Simulation summary

According to GGA-PBEsol, Zr$_{4}$TiZn (space group Cmmm) (remark: without LO-TO splitting) has a top zone-centre optical mode of 221 cm⁻¹.

At the HSE level, a Cd atom occupying a Ta lattice site (Cd$_{Ta}$) in anti-CdI2-type Ta$_{2}$C (1-in-18 replacement) shows an electronic density of states near the Fermi level (within about 0.4 eV) of 0.201 states/eV per atom.

According to r2SCAN+SOC, BaGeP$_{2}$ (space group I$\bar{4}$2d) has an effective mass of electrons of 0.36 m0.

At the GGA-PBEsol level, a neutral Zn antisite on the Pt site (Zn$_{Pt}$) (12-fold site) in Pt$_{7}$ZnSi$_{2}$ (space group I4/mmm) (supercell of 30 atoms) shows an electronic density of states near the Fermi level (within about 0.4 eV) of 0.353 states/eV per atom.